DFT results

## one NO molecule on free-standing nanoporous graphene (one C6 ring removed, 6 pore-edge C atoms replaced by O), at the transition state for passing through
HSE06-D3(BJ) on r²SCAN+rVV10 geometries results
total spin magnetic moment: 1 Bohr magnetons

## interstitial La in amorphous Si4O5N2, charge +1, mean over cells' lowest sites
r²SCAN results
remark: a learned potential made the glass
total magnetic moment: 0.0 Bohr magnetons

## P substituting for In near the interface of Al2O3 with In-terminated InP(001), 0.4 Å into the InP from interface 1, the upper cation-terminated (001) face of InP against Al2O3, at a site bonded to 3 O + 2 P
HSE06 results
remark: one site in one model
integrated spin density in charge state +2: 0.00 Bohr magnetons
d_min of the P atom (bond to O, q = +2): 1.497 Å
partial charge of the phosphorus atom from intrinsic atomic orbitals, charge state +2: 1.83 e

## V_O–F complex near the a-La2O3/a-HfO2 interface, 0.5 Å into the amorphous HfO2 from interface 1
HSE06 results
remark: one site in one model
integrated spin density in charge state +1: 0.00 Bohr magnetons
d_min of the F atom (bond to Hf, q = +1): 2.164 Å
partial charge of the fluorine atom from intrinsic atomic orbitals, charge state +1: -0.46 e

## regular Si-Si bond with added NH near the interface of SiO2 on relaxed Si0.25Ge0.75(001), 0.7 Å into the Si0.25Ge0.75 from interface 2
HSE06 results
remark: one site in one model
integrated spin density in charge state 0: 0.00 Bohr magnetons

## V_O–H complex near the a-La2O3/a-SiO2 interface, 0.5 Å into the amorphous La2O3 from interface 1
HSE06 results
remark: one site in one model
integrated spin density in charge state 0: 1 Bohr magnetons
d_min of the H atom (bond to Si, q = 0): 1.631 Å
partial charge of the hydrogen atom from intrinsic atomic orbitals, charge state 0: -0.21 e
Hirshfeld spin population of the most spin-polarized atom, Si, charge state 0: 0.33 Bohr magnetons

## Ge vacancy near the SiO2/strained Si0.5Ge0.5(001) interface (in-plane lattice parameter of Si), 3.7 Å into the Si0.5Ge0.5 from interface 1, at a site bonded to 1 Ge + 3 Si
HSE06 results
remark: one site in one model
integrated spin density in charge state -2: 0.00 Bohr magnetons
closest Si–Si distance across the vacancy at charge -2: 2.49 Å

## V_O with 2 N substituting for 2 adjacent O, near the amorphous HfO2/amorphous Al2O3 interface, 0.1 Å into the amorphous Al2O3 from interface 1
HSE06 results
remark: one site in one model
integrated spin density in charge state +3: 1 Bohr magnetons
Hirshfeld spin population of the most spin-polarized atom, N, charge state +3: 0.63 Bohr magnetons